Calculations on a freestanding nanowire (growth direction [100], diameter 0.48 nm) of AuAl2 in Fm-3m, #225 (Al4Au2 per period, 6 atoms in total) with DFT-r2SCAN (remark: not checked against measurements) yield an excess energy with respect to bulk at 0 K of 1.379 eV atom⁻¹ and an excess energy normalized by the nominal surface area at 0 K of 1.47 J/m².